Compound; Case; Theory; Remark; Mean Born effective charge of Er along a [e]; Mean Born effective charge of Er along b [e]; Mean Born effective charge of Er along c [e]; Mean Born effective charge of O along a [e]; Mean Born effective charge of O along b [e]; Mean Born effective charge of O along c [e]
BaZrO3 (perovskite, 8 f.u.) with Er-for-Zr substitution (×2) and O vacancy (×1); lowest arrangement found, stress-free, space group Pmm2, pseudocubic axes a ≤ b ≤ c; PBEsol on r2SCAN+rVV10 geometries; not checked against measurements; 2.87; 4.51; 4.50; -2.79; -2.82; -2.84